formula & symmetry & system & theory & remark & result \\
\hline
hydroxylated monoclinic HfO2(-111), with 2.3 terminal OH and 2.3 bridging OH per nm² & - & Ta atom (in C16H40N4Ta; bonded to 4 N, and to O of the surface) of reacted Ta(NtBu)(NEt2)3 (turned into C16H40N4Ta (with H from the slab, on O)), coverage 0.57 per nm² & r2SCAN ΔSCF on r2SCAN+rVV10 geometries & its lab check passed, but had no case like this; its calibration, in a metal, may not carry over; other products may be lower; less sure for a transition metal in a compound & Ta 4f7/2 core ionization energy (relative to the vacuum level of the surface with no adsorbate, calibrated using one experimental peak) 29.26 eV \\
hydrogen-terminated silicon (110) with one Si-H bond per top-layer atom & - & etch step (*Si)(*SiH)2Si• + F2(g) → (*Si)(*SiH)2SiF + F(g) (the dangling bond taking F from F2), cell area 1.25 nm² & HSE06-D3(BJ)//r2SCAN+rVV10 & not checked against measurements; other bonds change too & overall reaction energy (isolated reactants to isolated products) -4.15 eV; energy of reaction from infinitely separated reactants to surface-bound products prior to desorption -7.62 eV; E$_{des}$ of the gaseous product 3.47 eV \\
reaction Al(CH3CH(CH2)CH3)3* → Al(CH3CH(CH2)CH3)2* + CH3CH(CH2)CH3* on Al/Ni-terminated NiAl(110) precovered with 1.2 iPr-amd per nm² & - & 1.64 nm² cell, iPr-amd: N,N'-diisopropylacetamidinate & harmonic transition-state theory on RPBE//rev-vdW-DF2 & it may split as it lands; getting through the layer probably has a higher barrier; may be too fast, as any rise to the separated fragments isn't counted; the reactant is unbound in this method, so this means little & log10 of the forward rate constant in s⁻¹ at 200 °C -10.4; log10 of the forward rate constant in s⁻¹ at 300 °C -6.8; log10 of the forward rate constant in s⁻¹ at 400 °C -4.3 \\
initially bare β-Si3N4(10-10), then modified (added HF: 0.8 per nm²) & - & recoil ejection of SiF from the surface, COM kick to SiF along the outward normal, E$_{recoil}$ = 15.37 eV, 3 Si-N bonds to slab, group's Si at depth 1.58 Å from topmost atom, A$_{cell}$ = 1.32 nm², T = 0 K, one run & r2SCAN molecular dynamics & - & potential energy gain after 96.31 fs 12.04 eV \\
amorphous In-Zn oxide (In:Zn = 1:2) & - & O atom (bonded to 2 In and 2 Zn; 2.44 Å from the defect) at an O vacancy holding one H (charge +1; as H on metal; the missing O was bonded to 2 In and 2 Zn; nearest metals Zn at 1.9 Å, In at 2.0 Å, Zn at 2.3 Å, In at 2.4 Å and Zn at 3.3 Å) & HSE06 on r2SCAN geometries & such values missed their lab check; a learned potential made the glass & ¹⁷O quadrupolar coupling constant C_Q -1.67 MHz \\
AlCl/η2-CuAl(001) (Al/Cu-terminated, b < c < a setting) & - & supercell area of 1.23 nm² & r2SCAN+rVV10//rev-vdW-DF2 & not checked against measurements; at best metastable in rev-vdW-DF2 & coverage-averaged adsorption energy at 9.7/nm², per adsorbate, negative when stable -2.35 eV \\
indium zinc oxide (amorphous, 2 In per 1 Zn) & - & Zn atom (bonded to 5 O; to 4 O without the defect; 3.82 Å from the defect) at interstitial H (charge +1; as a hydroxyl; nearest metals In at 2.6 Å, In at 2.6 Å, In at 2.7 Å, Zn at 2.8 Å and Zn at 2.9 Å) & LAK on r2SCAN geometries & such values missed their lab check; a learned potential made the glass & nuclear quadrupole coupling constant C_Q of ⁶⁷Zn -19.8 MHz \\
clean NiSi(010) (Pnma setting, b the shortest axis) & - & surface Si atom (bonded to 4 Ni and Si, and to Pt of the adsorbate; 0.1 Å above the adsorbate-free surface's top heavy atom) beside reacted Pt(MeCp)Me3 (split into C2H6Pt (on Ni and Si), C6H7 (on Ni and Si) and CH3 (on Si)), 0.89 nm⁻² coverage & PBEsol ΔSCF on r2SCAN+rVV10 geometries & its lab check passed, but had no case like this; the thin slab distorts; the surface is metastable, as it has a lower form; other products may be lower & Si 2p3/2 binding energy (referenced to the Fermi level, calibrated to one measured line) 99.23 eV; ΔBE(Si 2p3/2) vs. the substrate peak -0.54 eV \\
cleavage of Si-O in Si(CH$_{2}$OH)(OH)$_{2}$-OSiH$_{3}$ by the HF/H$_{3}$O⁺ pair in water, Si(CH$_{2}$OH)(OH)$_{2}$-OSiH$_{3}$ being a cluster model of either a low-k film or a silane monolayer & - & 3 additional explicit water molecules, 1 M preassociated etchant, associative pathway & ωB97M-V/C-PCM//B3LYP-D4 & this method missed its lab check & Gibbs free energy barrier at 25 °C (largest rise from the reactants or any preceding minimum) 53.3 kJ mol⁻¹; log10 of the Eyring rate constant per bond (s⁻¹) at 25 °C and 1 M preassociated etchant 3.5 \\
bare β-Ga2O3(010) & - & C atom (in C4F5; bonded to F and C, and to O of the surface) of reacted hexafluorobutadiene (split into F (on Ga) and C4F5 (on Ga and O)), coverage 0.73 per nm² & r2SCAN ΔSCF on r2SCAN+rVV10 geometries & its lab check passed, but had no case like this; the surface is metastable, as it has a lower form; other products may be lower; less sure, as electrons probably drifted into a level that the hole pulls down & C 1s core ionization energy (relative to the vacuum level of the surface with no adsorbate, calibrated using one experimental peak) 295.31 eV \\
reaction Ru(CH2CHCHCH2)(PhEt)* → Ru(cyclo[C(CH2CH2)CHCHCHCHCH])(CH2CHCHCH2)* + H* on Ru(10-15) precovered with 5.9 CO per nm² & - & 1.69 nm² cell, PhEt: ethylbenzene & harmonic transition-state theory on r2SCAN+rVV10//rev-vdW-DF2 & the same calculation in rev-vdW-DF2 missed its lab check on clean surfaces' barriers; an adsorbed state may be short-lived; may be too fast, as any rise to the separated fragments isn't counted & log10 of the forward rate constant in s⁻¹ at 200 °C 1.8; log10 of the forward rate constant in s⁻¹ at 300 °C 3.5; log10 of the forward rate constant in s⁻¹ at 400 °C 4.7 \\
the gas-phase abstraction SiH2Cl2 + Br → SiHCl2 + HBr & - & - & ωB97M-V//ωB97X-D3(BJ) & - & Eckart tunneling correction factor for the highest transition state at 100 °C 1; Eckart tunneling correction factor for the highest transition state at 200 °C 1; Eckart tunneling correction factor for the highest transition state at 300 °C 1; Eckart tunneling correction factor for the highest transition state at 400 °C 1 \\
gallium zinc oxide (amorphous, 2 Ga per 1 Zn) & - & O atom (neighbours Ga at 1.88 Å (which has 5 O), Zn at 1.98 Å (6 O), Ga at 1.99 Å (5 O), Zn at 2.13 Å (5 O)), quenched sample no. 3, free of defects & r2SCAN & not checked against measurements; a learned potential made the glass & initial-state O 1s core-level binding energy shift relative to the O average in the defect-free film -0.58 eV \\
Zr adatom on Mo(211) & - & - & r2SCAN+rVV10 & this method missed its lab check on metal adatoms; the slab's magnetism may be an artefact & adsorption energy relative to the free atom (negative = bound) -6.460 eV \\
SiH$_{2}$I$_{2}$(ads) → SiH$_{2}$I(ads) + I(ads) on Mo$_{3}$Si(110) (Si termination, Si precoverage 8.9 nm⁻²) & - & supercell area of 1.35 nm² & rev-vdW-DF2 & this method missed its lab check on clean surfaces' barriers; DFT didn't follow the whole path & forward barrier E$_{a}$,fwd, referenced to the adsorbed reactant 0.25 eV; reverse activation barrier from the separately adsorbed products 1.37 eV; apparent activation energy relative to the gas-phase reactant -0.40 eV \\
indium gallium oxide (amorphous, 1 In per 1 Ga) & - & In atom (bonded to 5 O; 3.35 Å from the defect) at an O vacancy (charge +2; the missing O was bonded to 1 In and 2 Ga; nearest metals In at 2.4 Å, Ga at 2.9 Å, In at 3.3 Å, Ga at 3.4 Å and Ga at 3.5 Å) & HSE06 on r2SCAN geometries & such values missed their lab check, which had only other elements; a learned potential made the glass; includes a lasting rearrangement of the glass & ¹¹⁵In quadrupolar coupling constant C_Q 214 MHz \\
P42/nmc-phase Hf$_{0.25}$Zr$_{0.75}$O$_{2}$ whose cation sites are 6.25% Sr and whose O sites are 3.12% vacant, the vacancies compensating the dopant & - & fully relaxed, single Zr$_{23}$Hf$_{7}$Sr$_{2}$O$_{62}$ SQS & r2SCAN+rVV10 & this method missed its lab check; the tetragonal cell is distorted, and is tetragonal only on average; nearer to cubic than to tetragonal & energy difference from the polar Pca2_1 phase, E − E(Pca2_1) -28.0 meV per formula unit \\
gaseous Te(vinyl)Cl & - & name: chloro(vinyl)tellurium & binary-encounter-Bethe (BEB) theory on G0W0 levels//ωB97X-D3(BJ) & not checked against measurements & total electron impact ionisation cross-section at 70 eV 14.1 Å²; total electron impact ionisation cross-section at 100 eV 13.2 Å²; total electron impact ionisation cross-section at 200 eV 9.93 Å²; total electron impact ionisation cross-section at 500 eV 5.59 Å²; total electron impact ionisation cross-section at 1000 eV 3.33 Å² \\
amorphous In-Ga-Zn oxide (In:Ga:Zn = 2:1:3) & - & O atom (bonded to 2 In and 2 Zn; 3.34 Å from the defect) at an O vacancy holding two H (charge +2; as one H on metal and a hydroxyl; the missing O was bonded to 4 In; nearest metals In at 2.2 Å, In at 2.2 Å, In at 2.5 Å, Zn at 3.0 Å and In at 3.1 Å) & r2SCAN & such values missed their lab check; a learned potential made the glass; includes a lasting rearrangement of the glass & ¹⁷O quadrupolar coupling constant C_Q 3.53 MHz; electric-field-gradient (EFG) asymmetry η 0.43 \\
amorphous Ga-Zn oxide (Ga:Zn = 5:1) & - & O atom (bonded to 2 Ga; to 3 Ga without the defect; 2.40 Å from the defect) at an O vacancy holding one H (charge -1; as H on metal; the missing O was bonded to 3 Ga; nearest metals Ga at 1.8 Å, Ga at 1.8 Å, Ga at 2.5 Å, Ga at 3.4 Å and Ga at 3.7 Å) & r2SCAN & such values missed their lab check; a learned potential made the glass; metals trap two of the electrons & ¹⁷O quadrupolar coupling constant C_Q -5.51 MHz; electric-field-gradient (EFG) asymmetry η 0.66 \\
MoF$_{5}$ on Si-terminated tetragonal MoSi$_{2}$(112) with 3.2 N(CH$_{3}$)$_{2}$ nm⁻² preadsorbed & - & supercell area of 1.24 nm² & rev-vdW-DF2 & this method missed its lab check on clean surfaces; an adsorbed state may be short-lived; it may split as it lands & energy of adsorption (negative = exothermic) -2.70 eV; change in adsorption energy relative to the clean surface (positive = weaker binding) 0.05 eV \\
gaseous MnCp(CO)(NCMe)⁻ & - & quartet, rearranged, anion of: (acetonitrile)(carbonyl)(cyclopentadienyl)manganese & ωB97X-D3(BJ) & a ground state's spin is unsure & zero-point vibrational energy (ZPVE) 3.710 eV \\
one Pb atom on free-standing single-layer 1H-MoS$_{2}$ with a lone substitutional Re on one Mo position & - & - & rev-vdW-DF2 on r2SCAN+rVV10 geometries & the same calculation in r2SCAN+rVV10 missed its lab check & E$_{ads}$ at the most favorable site, referenced to the isolated atom, positive for binding 1.20 eV; relative energy of the permeation transition state (reference: isolated atom) 5.06 eV; most favorable site energy, adatom on the perfect sheet as reference -0.04 eV; ΔE$_{TS}$ for passing through the sheet (ref. adatom on pristine sheet) 6.23 eV \\
thermal ALD of Mo5Si3 on Si-terminated Mo5Si3(110) from MoOCl4, then SiH4 & - & doses: 10 Pa for 2 s then 100 Pa for 10 s, with 5 s purges & a mean-field microkinetic model on optB88-vdW//rev-vdW-DF2 (worse than guessing on published processes) & this model missed its lab check; saturation is unsure, as dense layers rebuild the surface; no growth of Mo5Si3, with solid SiO2 favoured; that may be false, as this functional puts deposition too far uphill & net Mo atom uptake per ALD cycle at 100 °C 0.00 atoms/nm²; net Si atom uptake per ALD cycle at 100 °C 0.00 atoms/nm²; net Mo atom uptake per ALD cycle at 200 °C 0.00 atoms/nm²; net Si atom uptake per ALD cycle at 200 °C 0.00 atoms/nm²; net Mo atom uptake per ALD cycle at 300 °C 0.00 atoms/nm²; net Si atom uptake per ALD cycle at 300 °C 0.00 atoms/nm² \\
As1 Ga1 & No. 216 & Au on Ga's site at the As core of the perfect 60° dislocation, Burgers vector 1/2⟨110⟩, line along ⟨110⟩, glide plane (111), core structure: glide set, with a 5/7 ring and a single period, one defect per 16.0 Å of line & r2SCAN & - & d$_{NN}$(Au), bulk, q = -1 2.49 Å; Lowdin charge of Au, bulk defect in charge state -1 0.67 e; Hirshfeld magnetic moment of Au in the bulk in charge state -1 0.20 μB \\
gas-phase dissociative electron attachment e⁻ + BCl2(hmds) → BCl(hmds)⁻ (rearranged) + Cl & - & hmds: bis(trimethylsilyl)amido & r2SCAN-D4//ωB97X-D3(BJ) & not checked against measurements & 0 K thermochemical threshold energy 2.69 eV \\
Zn on Sn's site beside a vacancy of S in free-standing monolayer 1T-SnS2 & - & - & dielectric-dependent range-separated hybrid r2SCAN & a charge is only barely stable & equilibrium charge state at midgap 0.00 e; upper end of the range of stable charges 2 e; lower end of the range of stable charges -2 e \\
gaseous Zr(OMe)3(OSiMe3) & - & name: trimethoxo(trimethylsiloxo)zirconium & r2SCAN-D4//ωB97X-D3(BJ) & not checked against measurements & IE_v 8.48 eV; adiabatic ionization energy 8.47 eV \\
SiO2 on Si0.5Ge0.5(001) strained to Si & - & Si dangling bond (backed by two Si and one Ge, a model of the Pb1 centre) near the interface, 1.0 Å into the Si0.5Ge0.5 from interface 1, total charge 0, reaction: Si• + HCl → Si-Cl + H & r2SCAN+rVV10 & one path at one site in one model; not checked against measurements & E$_{IS}$ relative to neutral DB + HCl(g) -0.29 eV; E$_{FS}$ relative to neutral DB + HCl(g) 1.02 eV; reaction energy ΔE$_{r}$ with non-interacting reactants and non-interacting products 1.18 eV \\
hydroxylated α-Al$_{2}$O$_{3}$(1$\bar{1}$02) (4.1 terminal OH/nm², 4.1 bridging OH/nm²) & - & C atom (bonded to 3 H and O) of intact adsorbed MeOH, 0.82 nm⁻² coverage & r2SCAN ΔSCF on r2SCAN+rVV10 geometries & not checked against measurements & C 1s BE shift referenced to C with 3 H and one O as bonded neighbours in methanol vapour -0.57 eV; initial-state part of the C 1s shift (relative to C bonded to 3 H and O in gaseous MeOH) 0.70 eV; final-state (screening) part of the C 1s shift (relative to C bonded to 3 H and O in gaseous MeOH) -1.27 eV \\
CO adsorbed on Ir(100) & - & - & rev-vdW-DF2 & this method missed its lab check on binding energies & harmonic Gibbs free energy of adsorption at 10 Pa and 200 °C -1.10 eV; harmonic Gibbs free energy of adsorption at 10 Pa and 300 °C -0.87 eV; harmonic Gibbs free energy of adsorption at 10 Pa and 400 °C -0.65 eV \\
indium zinc oxide (amorphous, 1 In per 5 Zn) & - & Zn atom (bonded to 4 O; 3.75 Å from the defect) at interstitial H (charge -1; as a hydroxyl; nearest metals Zn at 2.3 Å, Zn at 2.5 Å, Zn at 2.5 Å, Zn at 2.5 Å and In at 2.8 Å) & r2SCAN & such values missed their lab check; a learned potential made the glass; it may ionize in a larger cell; metals trap two of the electrons, and in HSE06 such forms are almost never as stable as charge +1; includes a lasting rearrangement of the glass & nuclear quadrupole coupling constant C_Q of ⁶⁷Zn -12.1 MHz; electric-field-gradient (EFG) asymmetry η 0.39 \\